First-principles data

| Crystal | System | Theory | Remark | Result |
|---|---|---|---|---|
| reaction Ru(acac)3* → Ru(acac)2* + acac* on Ru(0001) precovered with 1.3 acac per nm² | 1.59 nm² cell, acac: acetylacetonate | harmonic transition-state theory on r2SCAN+rVV10//rev-vdW-DF2 | the same calculation in rev-vdW-DF2 missed its lab check on clean surfaces' barriers; the barrier may be too high, as the path starts above the reactants' lowest state; any barrier to entering the layer is left out; DFT didn't follow the whole path; may be too fast, as any rise to the separated fragments isn't counted | log₁₀ of the reaction probability per gas-surface collision at 300 °C, without blocking by the layer 0.0 |
| elementary step MoF6* → MoF5* + F* on F-covered Mo(110) with 7.1 preadsorbed F atoms per nm² | 1.12 nm² cell | harmonic transition-state theory on optB88-vdW//rev-vdW-DF2 | the same calculation in rev-vdW-DF2 missed its lab check on clean surfaces' barriers; the layer rearranges into a higher form than its reference, and a lower one may exist; no saddle, as the path falls straight to the products; further bonds break past the saddle | log₁₀ of the reaction probability per gas-surface collision at 300 °C, without blocking by the layer 0.0 |
| reaction Al(CH3)3* → Al(CH3)2* + CH3* on Al-terminated θ-CuAl2(001) precovered with 2.2 hfac per nm² | 1.83 nm² cell, hfac: hexafluoroacetylacetonate | harmonic transition-state theory on RPBE//rev-vdW-DF2 | the surface itself rearranges; counts from the reactant's rearranged layer; the search may have missed a lower arrangement of the layer; may be too fast, as any rise to the separated fragments isn't counted | log₁₀ of the reaction probability per gas-surface collision at 300 °C, without blocking by the layer -20.8 |
| the reaction HCOOH* → HCOO* + H* on Rh(111) precovered with 9.9 CO per nm² | 1.01 nm² cell | harmonic transition-state theory on r2SCAN+rVV10//rev-vdW-DF2 | the same calculation in rev-vdW-DF2 missed its lab check on clean surfaces' barriers; the barrier may be too high, as the path starts above the reactants' lowest state; any barrier to entering the layer is left out; the slab's lower magnetic state isn't used | log₁₀ of the reaction probability per gas-surface collision at 300 °C, without blocking by the layer -1.6 |
| reaction Ir(acac)3* → Ir(CH3C(O)CC(CH3)O)(acac)2* + H* on Ir(111) precovered with 5.0 O per nm² | 1.61 nm² cell, acac: acetylacetonate | harmonic transition-state theory on optB88-vdW//rev-vdW-DF2 | the same calculation in rev-vdW-DF2 missed its lab check on clean surfaces' barriers; any barrier to entering the layer is left out; may be too fast, as any rise to the separated fragments isn't counted | log₁₀ of the reaction probability per gas-surface collision at 300 °C, without blocking by the layer -0.4 |
| splitting of chemisorbed CO2 into adsorbed CO and an oxygen adatom on Si-terminated NbSi2(10-12) | - | harmonic transition-state theory on rev-vdW-DF2 | this method missed its lab check on barriers | log10 of the reactive sticking coefficient at 300 °C -0.2 |